Computed values

Q: What does PBEsol give for ZrTa$_{3}$SiGe$_{3}$Te$_{4}$ (Cm) (remark: doubtful: it includes the strain energy of another functional's geometry)?
A: The energy relative to the composition-weighted average of ZrTa$_{3}$Si$_{4}$Te$_{4}$ and ZrTa$_{3}$Ge$_{4}$Te$_{4}$ in their I4mm forms is 3.213 meV/atom.

Q: What does HSE12s give for ZrTa3Si3GeTe4 (Cm) (remark: doubtful: it includes the strain energy of another functional's geometry)?
A: The energy relative to the composition-weighted average of ZrTa$_{3}$Si$_{4}$Te$_{4}$ and ZrTa$_{3}$Ge$_{4}$Te$_{4}$ in their I4mm forms is 1.658 meV/atom.